DFT results

harmonic transition-state theory on rev-vdW-DF2 predicts that the reaction MoO2Br2* → MoO2Br* + Br* on Si-terminated hexagonal MoSi2(10-11) (remark: this method missed its lab check on barriers; the surface itself rearranges) has a base-10 logarithm of the per-site reverse rate constant in s⁻¹ at 300 °C and unit coverages of 7.5. harmonic transition-state theory on rev-vdW-DF2 gives the reaction SiH2OCH3* → CH3O* + SiH2* on Si-terminated TaSi2(10-12) (remark: this method missed its lab check on barriers) a base-10 logarithm of the per-site reverse rate constant in s⁻¹ at 300 °C and unit coverages of 9.2. harmonic transition-state theory on rev-vdW-DF2 predicts that the reaction Co(EtCp)* + H* → Co* + EtCpH* on Al/Co-terminated CoAl(110) (EtCpH: 1-ethylcyclopentadiene) (remark: this method missed its lab check on barriers; the program warned about an electronic state; the saddle is only one stage's, and another may be higher; DFT didn't follow the whole path) has a base-10 logarithm of the per-site reverse rate constant in s⁻¹ at 300 °C and unit coverages of 3.5. harmonic transition-state theory on RPBE//rev-vdW-DF2 gives the reaction Ru(EtCp)2* → Ru(cyclo[C(CHCH3)CHCHCHCH])(EtCp)* + H* on Ru(0001) a base-10 logarithm of the per-site reverse rate constant in s⁻¹ at 300 °C and unit coverages of -0.6 and a common logarithm of the reaction probability per molecule striking the surface from the gas at 300 °C of -14.8. harmonic transition-state theory on optB88-vdW//rev-vdW-DF2 predicts that breakdown of HCOOH* into HCO* and OH* on an Mo(110) surface carrying a preadsorbed O layer of 10.7 atoms per nm² (lateral cell area: 1.12 nm²) (remark: the same calculation in rev-vdW-DF2 missed its lab check on clean surfaces' barriers; the layer has a lower arrangement that the search missed; the barrier may be far too high, as the path may not begin at the reactant's lowest pose; counts from the reactant's rearranged layer; the top may be too high, as its layer is in a higher form than the reactant's) has a base-10 logarithm of the per-site reverse rate constant in s⁻¹ at 300 °C and unit coverages of -7.3. harmonic transition-state theory on r2SCAN+rVV10//rev-vdW-DF2 gives the reaction Al(CH3CH(CH2)CH3)3Cl* + Ti(N(CH3)2)2Cl* → Ti(CH3CH(CH2)CH3)(N(CH3)2)2Cl* + Al(CH3CH(CH2)CH3)2Cl* on Al-terminated γ-TiAl(110) (remark: the same calculation in rev-vdW-DF2 missed its lab check on barriers; the energy of spin polarization is rev-vdW-DF2's; the slab's lower magnetic state isn't used) a base-10 logarithm of the per-site reverse rate constant in s⁻¹ at 300 °C and unit coverages of -2.4. harmonic transition-state theory on rev-vdW-DF2 predicts that W(OH)Cl4(a) → WOCl4(a) + H(a) on the Si-terminated (112) face of the tetragonal polymorph of WSi2 (remark: this method missed its lab check on barriers; only an estimate, as no saddle converged) has a base-10 logarithm of the per-site reverse rate constant in s⁻¹ at 300 °C and unit coverages of 1.8. harmonic transition-state theory on optB88-vdW//rev-vdW-DF2 gives splitting of molecularly adsorbed B2 into 2 B adatoms on Co/Si-terminated CoSi(100) (remark: the same calculation in rev-vdW-DF2 missed its lab check on barriers; the saddle has no imaginary mode on a rigid slab; a lower path, on which other bonds change too, may exist; the barrier may be far too high, as the path may not begin at the reactant's lowest pose) a base-10 logarithm of the per-site reverse rate constant in s⁻¹ at 300 °C and unit coverages of 10.7. harmonic transition-state theory on RPBE//rev-vdW-DF2 predicts that Cl transfer from adsorbed SiBr3Cl to the Si/Ti-terminated C54-TiSi2(131) surface (unit cell with a < b < c) to give SiBr3* and Cl* (remark: it probably has a faster way to split; only an estimate, as no saddle converged; a reactant or product has no intact minimum) has a base-10 logarithm of the per-site reverse rate constant in s⁻¹ at 300 °C and unit coverages of -7.4. harmonic transition-state theory on RPBE//rev-vdW-DF2 predicts that the elementary step SiH2OC(CH3)(CHC(CH3)(O))(ads) → acac(ads) + SiH2(ads) on the Ir(211) surface (acac: acetylacetonate) (remark: the saddle has no imaginary mode on a rigid slab; the barrier may be too low, as DFT didn't follow the whole path) has a base-10 logarithm of the per-site reverse rate constant in s⁻¹ at 300 °C and unit coverages of 3.7. harmonic transition-state theory on r2SCAN+rVV10//rev-vdW-DF2 predicts that the surface reaction Mo(NH2)Cl(ads) → Mo(NH2)(ads) + Cl(ads) on the Mo/N-terminated (001) plane of β-Mo2N (remark: the same calculation in rev-vdW-DF2 missed its lab check on barriers) has a base-10 logarithm of the per-site reverse rate constant in s⁻¹ at 300 °C and unit coverages of 12.3. harmonic transition-state theory on RPBE//rev-vdW-DF2 gives the reaction SiBrCl3* → SiCl3* + Br* on Si-terminated Mo5Si3(110) (remark: DFT didn't follow the whole path) a base-10 logarithm of the per-site reverse rate constant in s⁻¹ at 300 °C and unit coverages of -3.2 and a common logarithm of the reaction probability per molecule striking the surface from the gas at 300 °C of -13.2.